Computed values

Rb₄K₄Ag₄As₃P in Cm; r²SCAN; cell volume per atom: 31 Å3/atom
Pt₃AuSb₈ (0001) in R3̄, t_film = 11.3 Å; HSE; workfunction: 4.4 eV